Simulation summary

- melt-quenched amorphous InGaZnO$_{4}$ (quench rate 3 K/ps), In atom (bonded to 6 O; 1.90 Å from the defect) at an O vacancy (charge +2; the missing O was bonded to 3 In; nearest metals In at 1.9 Å, In at 2.3 Å, In at 2.3 Å, Ga at 3.0 Å and Ga at 3.5 Å): DFT (r2SCAN) (remark: not checked against measurements; a learned potential made the glass; without the cell's charged background, about 0.2 eV higher per unit of positive charge; with the core hole its sign may differ) initial-state In 1s core-level binding energy shift relative to the In average in the defect-free film 0.22 eV, In 1s binding energy shift in the initial-state approximation, relative to the same atom without the defect 0.08 eV
- amorphous SiO$_{2}$ surface bearing 4.1 OH groups per nm², trimethylamine adsorbed, surface cell area 1.45 nm²: r²SCAN+rVV10 (remark: one patch of a glass that a learned potential made; the slab has a lower form) supercell dipole moment change due to adsorption, positive when the positive end points to the vacuum 0.34 e Å, ZPE correction to the adsorption energy 0.02 eV